With DD-RSH-CAM, we obtain for a neutral cadmium self-interstitial (Cd_i) in K2CdAsH (P2_1/m, No. 11) (30-atom cell) a theoretical widest gap near the Fermi level of 1.813 eV and a theoretical gap between filled and empty levels of 1.813 eV.

With MVS, we obtain for indium at the silicon position (In_Si) in ZnSiO3 (Pnma, No. 62) (25% In) (remark: doubtful: the moment doesn't fit the electron count, so bands are partly filled on this k-mesh) a theoretical widest gap near the Fermi level of 3.365 eV and a theoretical gap between filled and empty levels of 0.000 eV.

Calculations on phosphorus at the nitrogen position (P_N) (next to 2 Al, 3 In and 1 Sc) in Sc2In3AlN6 (P2/m, No. 10) (1 in 12) with hybrid DFT (HSE06) yield a theoretical widest gap near the Fermi level of 1.025 eV and a theoretical gap between filled and empty levels of 1.025 eV.

In the lab, undoped As2Te3 (monoclinic, C2/m) shows a band gap of 1.0 eV (0 K). With HSE06+D3(BJ), we obtain for Be substituting for Te (6-fold site) in beta-As2Te3 (R-3m) (1 in 21) a theoretical widest gap near the Fermi level of 0.460 eV and a theoretical gap between filled and empty levels of 0.000 eV.